Calculated properties

B2In2PAs3 in Cm, monoclinic / r2SCAN / formation energy: 0.1 eV/atom
TiNbGeC in P-3m1, trigonal / PBEsol / density of states within about 0.2 eV of the Fermi level: 0.414 states/eV per atom / shear modulus (Hill average): 108.2 GPa / Young's modulus (Hill average): 271.5 GPa / elastic constant C11: 298.8 GPa / elastic constant C12: 110.0 GPa / elastic constant C13: 135.9 GPa
ordered Mg0.75Hg0.25Te in Pm, monoclinic / SevenNet-l3i5 (machine-learned potential) / shear modulus (Hill average): 10.68 GPa / Young's modulus (Hill average): 28.76 GPa / Poisson's ratio (Hill average): 0.347 / longitudinal speed of sound in a polycrystal: 3.142 km/s / transverse speed of sound in a polycrystal: 1.523 km/s / elastic Debye temperature: 155.3 K
Fe2Rh in Fd-3m, cubic / HSE06 / volume: 13 Å³/atom